[DFT-PBEsol] zinc titanium nitride (ZnTi₅N₆) in C2/m, monoclinic: E_f = -1.6 eV/atom
[DFT (r2SCAN)] strontium magnesium tin nitride (SrMg₃SnN₄) in Cm, monoclinic: E_f = -0.7 eV/atom
[hybrid DFT (HSE06)] C1 N3 O2 Rb1 in Pm, monoclinic: E_f = -0.2 eV/atom
[DFT (r2SCAN)] CrB-type VB: E_f = -0.9 eV/atom [expt.: formation enthalpy -138.49 kJ/mol (298 K)]
[DFT (r2SCAN)] Cd1 Ga1 P1 S1 in R3m, rhombohedral: E_f = -0.6 eV/atom
[DFT (r2SCAN)] barium nickel germanide (BaNi₂Ge) in Pmmn, orthorhombic: E_f = -0.4 eV/atom
[r2SCAN+U] calcium copper mercury oxide (Ca₁₄CuHgO₁₆) in Pmmm, orthorhombic: E_f = -2.9 eV/atom
[DFT (r2SCAN)] MgTi3N4 in Pm-3m: E_f = -1.8 eV/atom
[r2SCAN+rVV10] lead mercury selenide (PbHgSe) in Cmme, orthorhombic: E_f = -0.4 eV/atom
[r2SCAN+rVV10] ScInS3 in Fddd: E_f = -1.4 eV/atom
[DFT (r2SCAN)] lutetium tungsten oxide (Lu₆WO₁₂) in R3̄, rhombohedral: E_f = -3.6 eV/atom
[r2SCAN+rVV10] Hf3N4 in Pnma: E_f = -1.9 eV/atom